Simulation summary

crystal; space group; functional; result
orthorhombic CuMn2Br6; Ibam, no. 72; r2SCAN+U+rVV10; "Vzz(Cu) -12.2 ×10²¹ V/m²; EFG asymmetry (Cu) 0.01; modulus of the copper nuclear quadrupole coupling e²Qq/h 64.7 MHz; maximum copper nuclear quadrupole resonance (NQR) frequency 32.4 MHz; Vzz(Mn) 2.12 ×10²¹ V/m²; EFG asymmetry (Mn) 0.42"
triclinic SrIrF6; P-1, no. 2; DFT-r2SCAN; "Vzz(Sr) -3.16 ×10²¹ V/m²; EFG asymmetry (Sr) 0.50; modulus of the strontium nuclear quadrupole coupling e²Qq/h 23.3 MHz; maximum strontium nuclear quadrupole resonance (NQR) frequency 3.81 MHz"
C8H21NO4S; P-1; r2SCAN+rVV10; "Vzz(N) 1.82 ×10²¹ V/m²; EFG asymmetry (N) 0.99; modulus of the nitrogen nuclear quadrupole coupling e²Qq/h 0.900 MHz; maximum nitrogen nuclear quadrupole resonance (NQR) frequency 0.897 MHz; Vzz(S) 5.28 ×10²¹ V/m²; EFG asymmetry (S) 0.15"
tetragonal MgHfCo2; P4/mmm, no. 123; DFT-r2SCAN; "Vzz(Mg) -0.54 ×10²¹ V/m²; EFG asymmetry (Mg) 0.42; modulus of the magnesium nuclear quadrupole coupling e²Qq/h 2.58 MHz; maximum magnesium nuclear quadrupole resonance (NQR) frequency 0.751 MHz; Vzz(Hf) 9.32 ×10²¹ V/m²; EFG asymmetry (Hf) 0.78"